We ran PET-OMat-S (machine-learned potential) on MnFe4Al3 (P4/mmm) (+2% uniaxial strain along [001]) and found that its cell volume per atom is 11.7 A^3/atom.